First-principles data

Within one-shot HSE06 on r²SCAN+rVV10 orbitals and geometries, a slab model of the orthorhombic Pca21 HfO<sub>2</sub> (110) surface (free-standing, 8 cation layers) (polar axis along [001], (2×1) surface cell, no adsorbates) (remark: not checked against measurements; the k-mesh can miss a band edge) is found to have an ionization energy averaged over both surfaces of 6.61 eV, a mean electron affinity of the two faces of 1.38 eV and a theoretical E<sub>g</sub> (counting any surface states) of 5.2 eV.
Within r²SCAN+rVV10, a free-standing (110) film of 8 cation layers cut from polar orthorhombic (Pca21) ZrO2 (polar axis c, at +1.5% biaxial strain, bare) (remark: the same calculation in HSE06 missed its lab check; the k-mesh can miss a band edge) is found to have an E<sub>vac</sub> − E<sub>VBM</sub>(bulk) averaged over both surfaces of 6.11 eV.
a free-standing (011) film of 8 cation layers cut from polar orthorhombic (Pca21) Hf0.5Zr0.5O2 (polar axis c, Hf and Zr in alternate planes, at -1.5% biaxial strain, with 1 × (OH⁻ added on the positive face and H⁺ added on the negative face) per 36 Å² cell) was studied in HSE06 on r²SCAN+rVV10 geometries (remark: not checked against measurements; sensitive to the arrangement of H; the k-mesh can miss a band edge), where its surface ionization energy at the positive end of the polarization equals 7.67 eV, its E<sub>vac</sub> − E<sub>VBM</sub> at the negative polar surface equals 6.59 eV, its χ (P⁺ surface) equals 2.54 eV, its P− surface electron affinity equals 1.45 eV and its theoretical E<sub>g</sub> (counting any surface states) equals 5.1 eV.
a free-standing (101) film of 4 cation layers cut from anatase (I41/amd) TiO2 (2×1 cell, with 2 × (O replaced by 2 F) on each face per 39 Å² cell) was studied in r²SCAN+rVV10 (remark: the same calculation in HSE06 missed its lab check; the k-mesh can miss a band edge), where its E<sub>vac</sub> − E<sub>VBM</sub>(bulk) averaged over both surfaces equals 9.54 eV.
Within one-shot HSE06 on r²SCAN+rVV10 orbitals and geometries, the 6-cation-layer free-standing (10-10) slab of hexagonal wurtzite ZnO (P63mc) (2×1 cell, with 1 × (O replaced by 2 F) on each face per 34 Å² cell) (remark: not checked against measurements; the k-mesh can miss a band edge) is found to have an ionization energy averaged over both surfaces of 8.18 eV, a mean electron affinity of the two faces of 5.34 eV and a theoretical E<sub>g</sub> (counting any surface states) of 2.8 eV.
a self-standing CeO<sub>2</sub>(100) film of 8 cationic layers derived from the bulk Fm-3m fluorite structure (without adsorbed species) was studied in one-shot HSE06 on r²SCAN+rVV10 orbitals and geometries (remark: this method missed its lab check; the k-mesh can miss a band edge), where its E<sub>vac</sub> − E<sub>VBM</sub>(bulk) averaged over both surfaces equals 8.12 eV.
Within one-shot HSE06 on r²SCAN+rVV10 orbitals and geometries, an unsupported (101) nanosheet comprising 6 cationic layers of t-HfO<sub>2</sub> (P42/nmc) (indexed on a 3.6 × 3.6 × 5.2 Å cell, 1×2 cell, bare, doped with 1 Si for Hf per 89 Å² cell, dopants in the middle layers) (remark: not checked against measurements; the k-mesh can miss a band edge) is found to have an ionization energy averaged over both surfaces of 7.91 eV, a mean electron affinity of the two faces of 1.84 eV and a theoretical E<sub>g</sub> (counting any surface states) of 6.1 eV.
Within one-shot HSE06 on r²SCAN+rVV10 orbitals and geometries, a free-standing (11-20) film of 10 cation layers cut from wurtzite (P63mc) AlN (with 1 HCl taken up on each face per 27 Å² cell) (remark: not checked against measurements; sensitive to the arrangement of H; the k-mesh can miss a band edge) is found to have an ionization energy averaged over both surfaces of 7.69 eV, a mean electron affinity of the two faces of 3.41 eV and a theoretical E<sub>g</sub> (counting any surface states) of 4.3 eV.